Computed values

formula & space group & system & theory & remark & result \\
\hline
polar orthorhombic (Pca21) Hf0.5Zr0.5O2 with Zn on 6.25% of the cation sites and W on 6.25% of the cation sites & - & stress-free, one quasi-random Hf14Zr14Zn2W2O64 cell, uniform polarization reversal with oxygen crossing the cation planes, through Pbcm & PBEsol & the same calculation in r2SCAN+rVV10 missed its lab check; real films switch at far lower fields & E_c,int from the path's maximum slope, forward direction 15.7 MV/cm; intrinsic E_c from the steepest slope of the path (backward) 14.6 MV/cm \\
reaction RuCp2* → Ru(Cp)* + (Cp)* on Ru(0001) precovered with 7.5 CO per nm² & - & 1.59 nm² cell & harmonic transition-state theory on r2SCAN+rVV10//rev-vdW-DF2 & the same calculation in rev-vdW-DF2 missed its lab check on clean surfaces' barriers; any barrier to entering the layer is left out; DFT didn't follow the whole path; may be too fast, as any rise to the separated fragments isn't counted & log10 of the unblocked reaction probability per gas-surface encounter at 300 °C (no blocking by the layer) 0.0 \\
ordered inverse spinel zinc orthostannate & P4122 & Ba incorporated on the Sn sublattice & r2SCAN & - & Ba local moment for q = -1 (PAW sphere) 0.06 Bohr magnetons \\
Cu-Zn compound CuZn & Pm-3m & in tension along [100], other stresses relaxed & r2SCAN & - & strain energy at 1% tensile strain 0.1 meV per atom; strain energy at 2.5% tensile strain 0.6 meV per atom; strain energy at 3.1% tensile strain 0.9 meV per atom; strain energy at 3.8% tensile strain 1.3 meV per atom; strain energy at 4.4% tensile strain 1.7 meV per atom; strain energy at 5% tensile strain 2.1 meV per atom \\
As-doped 2H-MoTe2 (P63/mmc) with 1% of Te sites substituted (2.6×10²⁰ cm⁻³) & - & bulk layered crystal, periodic array of neutral dopants, at the undoped r2SCAN+rVV10 lattice & r2SCAN on r2SCAN+rVV10 geometries & the same calculation in HSE06 missed its lab check & SOC-induced change in optical effective mass (undoped host, rigid bands, same hole concentration) -10 % \\
N_O near the a-HfO2/a-InGa3Zn2O8 interface & - & 0.6 Å into the amorphous InGa3Zn2O8 from interface 1 & r2SCAN & one site in one model; the glass itself may hold the carrier; includes a wider rearrangement of the stack; an unsure charge correction; the same calculation in HSE06 missed its lab check & ε(+5/+3) − E_VBM, a-InGa3Zn2O8 1.01 eV \\
α-AlF3(01-12) with one added AlF3 unit & - & ligand transfer F* + Ga(NMe2)3 → NMe2* + GaF(NMe2)2, which hands NMe2 to the added Al atom (originally bonded to 5 F), 1.92 nm² cell & HSE06-D3(BJ)//r2SCAN+rVV10 & not checked against measurements & E_ads before reaction (negative = bound) -2.11 eV; energy of the adsorbed products relative to the separated reactants, before desorption -2.14 eV; energy of the separated products relative to the separated reactants, in the most stable surface configuration found -0.37 eV \\
diniobium nitride & P-31m & vacancy-assisted Hf migration, on Nb's site, paired with a vacancy of Nb, rich limits set by the pure elements or spontaneous vacancies, ignoring other compounds & PBEsol on r2SCAN geometries & the same calculation in r2SCAN missed its lab check; diffusion in real samples may be far faster & activation energy for diffusion including vacancy formation in the niobium-rich limit 6.38 eV; activation energy for diffusion including vacancy formation in the nitrogen-rich limit 4.77 eV \\
amorphous Ga-Zn oxide (Ga:Zn = 5:1) & - & O atom (of a hydroxyl; neighbours Ga at 2.06 Å (which has 6 O), Zn at 2.07 Å (4 O), Ga at 2.25 Å (5 O); H at 0.971 Å; 0.97 Å from the defect) at interstitial H (charge +1; as a hydroxyl; nearest metals Ga at 2.3 Å, Zn at 2.3 Å, Ga at 2.6 Å, Ga at 2.7 Å and Ga at 2.8 Å) & r2SCAN with a full core hole & such values missed their lab check; a learned potential made the glass; includes a lasting rearrangement of the glass & defect-induced shift of the same atom's O K-edge onset 1.07 eV; O K-edge XANES centroid shift (same atom, with defect minus without) 0.73 eV \\
cobalt & P63/mmc & triangular cluster of 6 Co adatoms on the (0001) surface, unreconstructed, one layer high on the crystal's own sites, 6×6 cell, bounded by B steps (triangular microfacets) & PBEsol & - & energy gain upon relaxation 0.33 eV; mean nearest-neighbour distance between island atoms 2.379 Å; avg. height w.r.t. the clean terrace level 1.85 Å; mean island-atom magnetic moment 1.84 Bohr magnetons \\
SiO2 (nitrided) on SiC (4H polytype, polar planes) & - & C atom (bonded to 4 Si at 1.87 to 1.90 Å; 2.4 Å from the defect's centre; 3.3 Å into the 4H-SiC from the interface at the C face (000-1) of 4H-SiC) at interstitial H (charge 0; spin moment 1 μB; 2.1 Å into the 4H-SiC from the interface at the C face (000-1) of 4H-SiC) in a stack & PBEsol ΔSCF on HSE06 geometries & atoms' shifts narrowly missed their lab check; one small model of the interface & C 1s core-level shift in the initial-state approximation, with respect to the same atom in the absence of the defect -0.24 eV; final-state relaxation contribution to the C 1s BE shift vs. the same atom with no defect 0.03 eV \\
C-type yttrium oxide & - & Zn incorporated on the Y sublattice, charge 0, spin 1/2, on the Y site with 6 O at a mean 2.28 Å, about C1 symmetry, nucleus: O with 1 Zn at 2.21 Å and 3 Y at 2.29 to 2.33 Å, 2.95 Å from the atom with the most spin & HSE06 & a lower, rearranged state exists & ¹⁷O HFC principal value A_ii (lowest in magnitude) 1.43 MHz; ¹⁷O A-tensor eigenvalue of intermediate magnitude 1.48 MHz; largest-magnitude principal value of the ¹⁷O hyperfine tensor -21.8 MHz; core-polarization contribution to the ¹⁷O isotropic hyperfine coupling constant 6.48 MHz \\
Si dangling bond (backed by three N) with the Si replaced by Al, near the interface of Si3N4 on the polar faces of GaN & - & 1.0 Å into the amorphous Si3N4 from interface 2, the N face, (000-1), of GaN against Si3N4 & HISS & one site in one model; a hybrid's energy for a metal is a doubtful reference; not checked against measurements & passivation reaction energy (negative if exothermic) exchanging atoms with fcc Al and Si (Fermi level at mid-gap of GaN) -0.68 eV \\
Ge(111), with one H on each top Ge atom & - & etch step (*Ge)GeF3 + HF(g) + H2O(g) → *GeH + GeF4(g) + H2O(g) (HF breaking the last Ge-Ge back bond, with H2O as the proton's relay; once the site has reacted with 2 HF), 1.25 nm² cell & r2SCAN+rVV10 & may include the relief of strain in an etched pit; other bonds change too; the product probably lies well above its usual form & new Ge-H bond length in the product 1.81 Å \\
4H-SiC(0001), with one H on each top Si atom & - & reaction Si-H* + SiH3(NiPr2) → Si-SiH3* + HNiPr2 (ligand exchange on a hydrogen-ended surface), 0.98 nm² cell & transition-state theory on r2SCAN+rVV10 & not checked against measurements; a lower path may exist; on the hexagonally stacked one of this polytype's two terraces & decadic logarithm of the unimolecular rate constant (s⁻¹) for reaction of the adsorbed complex at 100 °C -16.0; decadic logarithm of the unimolecular rate constant (s⁻¹) for reaction of the adsorbed complex at 200 °C -10.1; decadic logarithm of the unimolecular rate constant (s⁻¹) for reaction of the adsorbed complex at 300 °C -6.2; decadic logarithm of the unimolecular rate constant (s⁻¹) for reaction of the adsorbed complex at 400 °C -3.5 \\
beta-gallium oxide & - & K incorporated on the Ga sublattice, charge +1, spin 3/2, on the Ga site with 4 O at a mean 1.84 Å, about C1 symmetry, nucleus: Ga with 6 O at 1.88 to 2.11 Å, 5.07 Å from the atom with the most spin & PBEsol on HSE06 geometries & a lower, rearranged state exists & ⁶⁹Ga nuclear quadrupole coupling eQV_zz/h -24.1 MHz; N↑ − N↓ in the atom's Voronoi cell -0.007 electrons \\
tetragonal strontium titanate & I4/mcm & Au incorporated on the Ti sublattice, charge 0, spin 1/2, about C1 symmetry, nucleus: O with 1 Ti at 1.83 Å, 1 Au at 2.15 Å and 3 Sr at 2.56 to 2.80 Å, 2.15 Å from the atom with the most spin & r2SCAN on HSE06 geometries & this charge is never the stable one; some of the distortion may be the host's own; in a test radical the isotropic part was over 25% off the all-electron value & ¹⁷O isotropic hyperfine coupling constant -116 MHz; anisotropic part b of the ¹⁷O hyperfine interaction (A∥ = a_iso + 2b) -27.3 MHz \\
amorphous In-Zn oxide (In:Zn = 2:1) & - & In atom (bonded to 5 O; 3.02 Å from the defect) at interstitial H (charge -1; as a hydroxyl; nearest metals In at 2.5 Å, Zn at 2.5 Å, In at 2.6 Å, In at 2.7 Å and In at 3.0 Å) & r2SCAN & not checked against measurements; a learned potential made the glass; it may ionize in a larger cell; metals trap two of the electrons, and in HSE06 such forms are almost never as stable as charge +1; without the cell's charged background, about 0.2 eV higher per unit of positive charge; with the core hole its sign may differ & In 1s binding energy shift without final-state effects, relative to the In average in the defect-free film 0.07 eV; initial-state ΔBE(In 1s) vs. the same atom without the defect -0.09 eV \\
baddeleyite (zirconia) & - & As incorporated on the O sublattice, on the O site with 4 Zr neighbours at a mean 2.21 Å, net spin 0 μB at charge +5 and 1 μB at charge +4, in a metastable form at charge +5 & HSE06 + one-dimensional multiphonon theory & it has rearranged away from the named sites; one charge is never the lowest (negative U); an unsure charge correction; the carrier changes its orbital on the way; one vibration describes it poorly; the host also self-traps holes; the repulsion is overstated; such values missed their lab check badly, and real capture can be far faster & direct multiphonon-emission cross section for valence-band hole capture at 300 K, q = +4 1.1e-22 cm²; direct multiphonon-emission cross section for valence-band hole capture at 450 K, q = +4 1.5e-21 cm²; hole capture coefficient C_p at 300 K by direct multiphonon capture, initial charge state +4 7e-16 cm³/s; E_a of the hole-capture cross-section σ_p(T) around 300 K (initial charge state q = +4) 0.18 eV \\
Pd in place of one Si atom in the top plane of the Ru/Si-terminated CsCl-type RuSi(110) surface & - & - & rev-vdW-DF2 & this method missed its lab check on pure metals & substitution energy E_sub (Pd on the Si site, elemental solid reference states) 1.41 eV; solute segregation energy (zero at the corresponding site 4.2 Å deep, negative where this site is more stable) -0.84 eV \\
ordered Hf0.5Zr0.5O2 & P-1 & Sr incorporated on the Hf sublattice, an ordered alloy & r2SCAN & this charge state isn't settled & Bader charge on Sr for defect charge state q = +2 1.63 e \\
a-InGaZnO (In:Ga:Zn = 1:3:2) & - & O atom (bonded to 1 In, 1 Ga and 1 Zn; 3.44 Å from the defect) at interstitial H (charge -1; as a hydroxyl; nearest metals Zn at 2.3 Å, Zn at 2.4 Å, Ga at 2.6 Å, In at 2.6 Å and In at 3.0 Å) & LAK on r2SCAN geometries & such values missed their lab check; a learned potential made the glass; metals trap two of the electrons, and in HSE06 such forms are almost never as stable as charge +1 & ¹⁷O C_Q 4.59 MHz \\
adsorbed I atom on the Al-terminated (110) surface of Al3Ta carrying 17.2 preadsorbed Al per nm² & - & 1.4 nm² cell & rev-vdW-DF2 & - & adsorbate net charge from Bader charge analysis -0.72 e; adsorption-induced work function change -0.03 eV; highest-frequency harmonic mode of the adsorbate 105 cm⁻¹ \\
shorted FeCAP made of (001)-oriented Pca21 HfO2 and (111)-oriented, nitrogen-terminated HfN electrodes & - & 8 cation planes thick, rock-salt HfN strained to fit the film, abrupt single-domain model, polarization counted from cubic fluorite & r2SCAN+rVV10 & not checked against measurements; the electrode is strained by up to 5.8%; an electrode reconstructed & internal electric field along the film normal (positive along the polarization) 1.6 MV/cm \\
an N vacancy with added H near the interface of Al2O3 on GaN(0001) & - & 4.1 Å into the GaN from interface 1, the Ga face, (0001), of GaN against Al2O3 & HISS & one site in one model; the passivant doesn't stay bonded at the defect; its depth differs with its charge; the same calculation in HSE06 missed its lab check & Fermi level position above the GaN VBM where the stable charge state changes between +4 and +2 0.09 eV \\
a-InGaZnO (In:Ga:Zn = 1:2:1) & - & Zn atom (with a share of the trapped electrons; neighbours O at 1.97, 2.05 and 2.08 Å; nearest metal Ga at 2.48 Å; 2.02 Å from the defect) at an O vacancy (charge 0; the missing O was bonded to 2 Ga and 2 Zn; nearest metals Ga at 1.3 Å, Zn at 1.8 Å, Zn at 2.0 Å, Ga at 2.4 Å and Ga at 3.2 Å) & LAK ΔSCF on r2SCAN geometries & not checked against measurements; a learned potential made the glass; includes a lasting rearrangement of the glass & Zn 2p XPS binding energy shift vs. the mean over Zn atoms in the defect-free film 0.36 eV \\
one added water molecule (whole or as two hydroxyls) in amorphous Ga-Zn oxide (Ga:Zn = 1:2) & - & Fermi level at the conduction band minimum, against water vapour & r2SCAN & a learned potential made the glass; not checked against measurements, and a related check on crystals missed; without dispersion & spread (standard deviation) of the formation energy across near-void sites, charge state 0, dissociated into two hydroxyls 0.37 eV; σ of the formation energy of the intact molecule over sites adjacent to voids (charge 0) 0.22 eV \\
SiH3CH3 adsorbed on Si-terminated CoSi2(111) precovered with 5.4 Co per nm² & - & 1.12 nm² cell & r2SCAN+rVV10//rev-vdW-DF2 & the same calculation in rev-vdW-DF2 missed its lab check on clean surfaces; may include the slab's own magnetism; an adsorbed state may be short-lived; it may split as it lands & E_ads (negative if bound) -1.73 eV \\
wurtzite GaN with Zn on 37.5% of the cation sites and W on 12.5% of the cation sites & - & stress-free, one quasi-random Ga24Zn18W6N48 cell & PBEsol & the same calculation in HSE06 missed its lab check & calculated band gap E_g (counting any defect levels) 0.01 eV \\
α-phase Al2O3(0001) surface after hydroxylation, with an areal density of bridging OH of 15.3 nm⁻² & - & reaction O-AlBr2* + H2O → O-AlBr(OH)* + HBr (co-reactant's ligand exchange; following O-H* + AlBr3 → O-AlBr2* + HBr; the grafted Al is bonded to one O and two OH of the surface), 1.37 nm² cell & transition-state theory on r2SCAN+rVV10 & this method missed its lab check on barriers; a lower path may exist; the products lie above the transition state; the saddle may be that of another motion & log10 of the number of barrier crossings per second per free site from the gas at 1 Torr, 300 °C 5.0; log10 of the number of barrier crossings per second per free site from the gas at 1 Torr, 400 °C 4.8; log k (base 10, s⁻¹) referenced to the adsorbed state, T = 100 °C 6.4; log k (base 10, s⁻¹) referenced to the adsorbed state, T = 200 °C 7.9; log k (base 10, s⁻¹) referenced to the adsorbed state, T = 300 °C 9.0; log k (base 10, s⁻¹) referenced to the adsorbed state, T = 400 °C 9.7 \\
the aqueous cleavage of the Si-Si bond of SiH(OSiH3)2-SiH3 (a cluster model of silicon's native oxide) by F⁻ with NH4⁺ & - & 3 further explicit waters, etchant at 1 mol/L, its parts already together, associative path & LC-ωPBE-D3(BJ)/SMD//B3LYP-D4 & this method missed its lab check & G_rel of the reactant complex (RC) at 25 °C, with the infinitely separated reactants set to zero 25.3 kJ/mol; relative Gibbs energy of TS1 (Si-F formation, 25 °C, separated reactants taken as zero) 43.4 kJ/mol; ΔG of the first intermediate (adduct) vs. separated reactants at 25 °C 30.9 kJ/mol; ΔG(TS2, Si–Si cleavage) vs. separated reactants at 25 °C 71.9 kJ/mol; Gibbs free energy of the second intermediate (bond cleaved, new group on the central atom) relative to the separated reactants at 25 °C 59.0 kJ/mol; ΔG‡ of TS3 (step with 2 H transfers) with respect to the separated reactants at 25 °C 69.2 kJ/mol \\
bixbyite indium oxide & Ia-3 & complex of N incorporated on the O sublattice and Sn incorporated on the In sublattice, charge +1, C1 symmetry, local vibrational mode: the only one & r2SCAN & its lab check passed, but had no case like this; may lie within the host's longitudinal optical band & Δω_harm (¹⁴N → ¹⁵N at the defect N) -11.1 cm⁻¹; ¹⁶O → ¹⁸O isotope shift of the harmonic frequency for a nearby O atom -5.0 cm⁻¹ \\